DFT results

Formula & Method & Remark & 0 K thermochemical threshold energy [eV] \\
\hline
the gas-phase dissociative ionization e⁻ + SnMe(SiH3) → SnMe + SiH3⁺ + 2 e⁻ & r²SCAN-D4//ωB97X-D3(BJ) & not checked against measurements & 10.39 \\